DFT results

Calculations on holes in MoSBr in F-43m with r2SCAN with spin–orbit coupling (remark: The undoped crystal's own electrons and holes change the coefficient by 10 μV/K or more up to 10¹⁸ per cm³ at 600 K and up to 10²⁰ at 900 K, and the second set's often at heavier doping and lower temperature too. Those values, of which some even have their sign reversed, hang on the gap, and on giving electrons and holes the same relaxation time. r2SCAN usually makes a gap too narrow. HSE06 gives these bands a gap of 1.72 eV; The holes are so heavy that they may hop rather than move in bands, which the calculation assumes) yield a Seebeck coefficient at 600 K and a carrier concentration of 1e+18 cm⁻³ of 752 μV K⁻¹, a Seebeck coefficient at 600 K and a carrier concentration of 1e+19 cm⁻³ of 609 μV K⁻¹, a Seebeck coefficient at 600 K and a carrier concentration of 1e+20 cm⁻³ of 411 μV K⁻¹ and a Seebeck coefficient at 600 K and a carrier concentration of 1e+21 cm⁻³ of 212 μV K⁻¹. Calculations on CB electrons in Ca3GaN3 in P63/m, #176 with HSE06 with spin–orbit coupling yield a Seebeck coefficient at 600 K and a carrier concentration of 1e+18 cm⁻³ of -417 μV K⁻¹, a Seebeck coefficient at 600 K and a carrier concentration of 1e+19 cm⁻³ of -226 μV K⁻¹ and a Seebeck coefficient at 600 K and a carrier concentration of 1e+20 cm⁻³ of -78 μV K⁻¹.